Calculated properties

ordered FeNi$_{2}$In$_{0.75}$Ga$_{0.25}$ (Pm-3m) | r2SCAN meta-GGA | net moment 0.9 μB per atom
Mn$_{3}$FeB$_{3}$C (Pm), +2.4% (001) biaxial strain, out-of-plane dimension fixed | HISS | net moment 1.4 μB per atom
NiZrGeAs (P4/nmm), [110], [001] shear strain component = +2.25% | GGA-PBEsol | net moment 0.0 μB per atom
C$_{7}$H$_{7}$Cl$_{2}$CuN$_{7}$ (P-1) | mTASK | net moment 0.0 μB per atom